formula; case; method; remark; enthalpy at 298 K with respect to the infinitely separated reactants [kJ mol⁻¹]
entrance-channel complex of the gas-phase RuH2(PF3)3 + CH3OH → RuH3(CH3O)(PF3)3 oxidative addition; singlet; PBE0-D3(BJ)//ωB97X-D3(BJ); not checked against measurements; -77.7